MgInSbSe [Pmn21, No. 31] | r2SCAN+rVV10 | net moment 0.0 μB/atom
MnTe [F-43m] | r2SCAN+rVV10 | net moment 0.0 μB/atom